First-principles data

HSE06 gives an arsenic dopant on a nitrogen site next to a manganese dopant on a gallium site in gallium(III) nitride (charge -1, spin 5/2, about C3v symmetry, nucleus: Ga with 4 N at 1.95 to 1.96 Å, 4.64 Å from the atom with the most spin) a quadrupole coupling eQVzz/h of ⁶⁹Ga of 1.88 MHz, a field-gradient asymmetry η of 0.00, a net spin on the atom (in its Voronoi cell) of 0.011 electrons, a net s spin on the atom (in its PAW sphere) of 0.005 electrons and a net p spin on the atom (in its PAW sphere) of 0.006 electrons.
HSE06 predicts that Mo on Ga's site in beta-Ga2O3 (C2/m) (charge +1, spin 1, on the Ga site with 6 O at a mean 2.00 Å, about C1 symmetry, nucleus: Ga with 4 O at 1.83 to 1.85 Å, 3.38 Å from the atom with the most spin) has a quadrupole coupling eQVzz/h of ⁶⁹Ga of 15.1 MHz, a field-gradient asymmetry η of 0.39, a net spin on the atom (in its Voronoi cell) of 0.006 electrons, a net s spin on the atom (in its PAW sphere) of 0.003 electrons, a net p spin on the atom (in its PAW sphere) of 0.003 electrons and a net d spin on the atom (in its PAW sphere) of 0.001 electrons.